Simulation summary

Q: What does PET-OMAD-S (machine-learned potential) give for InP?
A: The Hill shear modulus is 31.61 GPa, the E_Hill is 81.32 GPa, the stiffness matrix element C11 is 90.39 GPa, the stiffness matrix element C12 is 49.95 GPa and the stiffness matrix element C44 is 42.64 GPa.
Measurements on it find a shear modulus of 33 GPa, a Young's modulus of 86 GPa, a C11 of 102.2 GPa (single crystal, 298 K), a C12 of 57.6 GPa (single crystal, 298 K) and a C44 of 46 GPa (cubic ZnS structure).

Q: What does GGA-PBEsol give for Ni3SeO6 in R3 (remark: not the ground state)?
A: The Hill shear modulus is 81.50 GPa, the E_Hill is 214.5 GPa, the stiffness matrix element C11 is 328.8 GPa, the stiffness matrix element C12 is 154.2 GPa, the stiffness matrix element C13 is 132.9 GPa and the stiffness matrix element C33 is 266.2 GPa.